At the r2SCAN+rVV10 with HSE06 band edges level, Te-site N in tetragonal ordered Mg0.4Cd0.6Te0.2S0.8 (I-4m2, tetragonal) (under the most favorable growth conditions for the defect) (remark: further charges may be stable) shows a formation energy with Fermi level in mid gap of 2.34 eV.

At the HSE level, B-site Be in trigonal SnB2O3F2 (P31m, trigonal) (remark: further charges may be stable) shows a transition level above valence band (0/-1) of 0.66 eV and a transition level below conduction band (0/-1) of 5.14 eV.

According to r2SCAN+U, a monoclinic CoCaSi2O6(110) slab (C2/c, monoclinic) (terminated by O (out of SiO2) over SiO (out of SiO2) and O) has an outer atoms move out from slab middle (O) of -0.40 Å.

At the HSE level, trigonal VI2 (P-3m1, trigonal) shows a calculated layer band gap of 3.87 eV.

At the r2SCAN with HSE06 band edges level, O-site F in tetragonal Sc2Sr3O6 (I4/mmm, tetragonal) (8g position, fractional coordinates 0, 0.5, 0.08, growth environment where the defect forms most readily) (remark: further charges may be stable) shows a formation energy with Fermi level at valence band top (charge +1) of -3.14 eV.

At the r²SCAN level, a cubic Ir3Fe(110) slab (Pm-3m, cubic) (terminated by FeIr over 2 Ir and, on the other side, terminated by 2 Ir over FeIr) shows a mean surface energy of 2.75 J/m² and a mean tensile surface stress averaged over directions of 2.6 N/m.

According to r²SCAN, the (100) surface of CuPS3 (P42/mnm) (ending in 2 S over S) has a surface energy of 0.2 J/m².

According to r2SCAN+rVV10 with HSE06 band edges, Cu-site Ni in orthorhombic CdCu2SiTe2Se2 (Fmm2, orthorhombic) has a unpaired electrons (charge +1) of 2 and a unpaired electrons (charge 0) of 1.

According to r²SCAN, a L21 GaHfNi2(111) slab (terminated by Hf over Ni) has a work function of 2.9 eV.

At the r2SCAN+rVV10 with HSE06 band edges level, a vacant S site in tetragonal GeS2 (P42/nmc, tetragonal) (under the most favorable growth conditions for the defect) shows a formation energy with Fermi level in mid gap of 0.95 eV.

According to r²SCAN, the (100) surface of Y6Mg5Bi (Immm) (ending in Y6Mg5Bi over Y6Mg5Bi) has a surface energy of 1.0 J/m².

At the r2SCAN with HSE06 band edges level, O-site F in cubic Na3SbO3 (I-43m, cubic) shows a transition level above valence band (+1/0) of 1.90 eV, a transition level below conduction band (+1/0) of 2.19 eV, a transition level above valence band (0/-1) of 2.82 eV and a transition level below conduction band (0/-1) of 1.26 eV.

According to r2SCAN with HSE06 band edges, O-site F in A-type La2O3 (Wyckoff site 1a, (x, y, z) = (0, 0, 0), atomic chemical potentials minimizing the defect formation energy) (remark: further charges may be stable) has a formation energy with Fermi level at valence band top (charge +1) of -4.04 eV.

At the r²SCAN level, a hexagonal Nb4CoS8(0001) slab (P63/mmc, hexagonal) (terminated by a half layer of Co over 4 S) shows an outer atoms move out from slab middle (Co) of -0.33 Å.

According to r2SCAN with HSE06 band edges, interstitial Cu in hexagonal LaHPo (P-6m2, hexagonal) (under the most favorable growth conditions for the defect) has a formation energy with Fermi level in mid gap of 0.51 eV.

According to r²SCAN, a monoclinic ordered CuAlTe0.5S1.5(11-1) slab (C2, monoclinic) (terminated by CuAlTeS over Al, from the bulk band edges) has an electron affinity of 3.8 eV.